DFT results

We ran ωB97M-V/SMD//B3LYP-D4 on the wet-chemical oxidation of SiGe by aqueous peracetic acid as modeled at the Si-H bond of the Si(GeH3)(SiH3)(OH)-H cluster (1 M etchant, +3 explicit H2O, multi-step oxidation) (remark: this method missed its lab check) and found that its ΔG(separated reactants → reactant complex) at 25 °C is 17.4 kJ mol⁻¹, its G(first intermediate, adduct) − G(separated reactants) at 25 °C is 71.0 kJ mol⁻¹, its Gibbs free energy of the second intermediate (adduct) relative to the separated reactants at 25 °C is 31.9 kJ mol⁻¹, its Gibbs energy of the third transition state relative to the separated reactants (H-O forms, Si-H breaks, O-O breaks and 3 H transfers, 25 °C) is 101.9 kJ/mol and its Gibbs energy ΔG of the post-reactive complex relative to the reactants at infinite separation (25 °C) is -427.8 kJ mol⁻¹.